We ran r²SCAN+D3(BJ) on NaKTe in P4/nmm and found that its compression modulus is 20 GPa.

When ordered InSb0.75As0.25 in P-43m is calculated with PET-OMAD-S (machine-learned potential), the compression modulus is 43 GPa.

When MgPbSeTe in R3m is calculated with PET-OMAD-S (machine-learned potential), the compression modulus is 49 GPa.

When ZnAg2Zr in Fm-3m is calculated with DFT-PBEsol, the compression modulus is 125 GPa.

When MgKSb in P4/nmm is calculated with PET-OMAD-S (machine-learned potential), the compression modulus is 23 GPa.

When B3P2N in Imm2 is calculated with PET-OMAD-S (machine-learned potential), the compression modulus is 202 GPa.

When MoZrN2 in P-6m2 is calculated with DFT-r2SCAN, the compression modulus is 294 GPa.

When ZnHgCdTe3 in P3m1 is calculated with DFT-PBEsol, the compression modulus is 44 GPa.

When Al6ScLi in Fm-3m is calculated with optB88-vdW, the compression modulus is 68 GPa.

When W2Ta in I4/mmm is calculated with DFT-PBEsol, the compression modulus is 285 GPa.

When NiSc in Pm-3m (12 GPa) is calculated with DFT-PBEsol, the compression modulus is 165 GPa.

We ran DFT-PBEsol on La4O4SeS in C2/m and found that its compression modulus is 104 GPa.

We ran PET-OMat-S (machine-learned potential) on GaIn2AsSb2 in I-4m2 and found that its compression modulus is 42 GPa.

When InGaN2 in P3m1 (-3% biaxial strain in the (0001) plane) is calculated with DFT-PBEsol, the compression modulus is 184 GPa.

When Pb3YS4 in Pm-3m is calculated with DFT-PBEsol, the compression modulus is 65 GPa.

We ran DFT-PBEsol on hcp Lu and found that its compression modulus is 50 GPa. In the lab, it shows a bulk modulus of 50 GPa.

When LuBS3 in R-3c is calculated with DFT-PBEsol, the compression modulus is 73 GPa.

When rock-salt SrO in Fm-3m is calculated with DFT (LDA), the compression modulus is 105 GPa. Experiment gives SrO (Fm-3m) a bulk modulus of 91 GPa (NaCl type, mean cation polyhedral modulus, equals crystal's by symmetry).

We ran DFT-PBE on InAs and found that its compression modulus is 48 GPa. Measurements on it find a bulk modulus of 61 GPa.

When Al2CuTi in P-6m2 is calculated with DFT-PBEsol, the compression modulus is 118 GPa.

When α-Cr is calculated with DFT-PBEsol, the compression modulus is 284 GPa. As measured, it has a bulk modulus of 162.79 GPa (298 K).

We ran DFT (LDA) on Sn3Se2Te in P-3m1 and found that its compression modulus is 57 GPa.

When ordered Cs0.25Na0.75Cl in Pm-3m is calculated with DFT-PBEsol, the compression modulus is 20 GPa.

We ran DFT-PBE on GaB2P3 in P3m1 and found that its compression modulus is 115 GPa.

When half-Heusler PdTiGe is calculated with rSCAN, the compression modulus is 149 GPa.

We ran PET-MAD-S 1.6 (machine-learned potential) on MoWCSi in P3m1 and found that its compression modulus is 260 GPa.

We ran DFT-PBEsol on Y4SbP3 in Pm-3m and found that its compression modulus is 82 GPa.

We ran DFT-PBEsol on Si-II and found that its compression modulus is 115 GPa. As measured, Si (Fd-3m) has a bulk modulus of 98.8 GPa (isothermal).

When ScInN2 in P3m1 (+3.6% biaxial strain in the (0001) plane) is calculated with DFT-PBEsol, the compression modulus is 159 GPa.

We ran DFT-PBEsol on ordered Hf0.5Zr0.5N in P4/mmm and found that its compression modulus is 277 GPa.

We ran PET-OMAD-S (machine-learned potential) on NiRuNbSi2 in I-4m2 and found that its compression modulus is 204 GPa.

When RhIr in P4/mmm is calculated with PET-OMAD-S (machine-learned potential), the compression modulus is 334 GPa.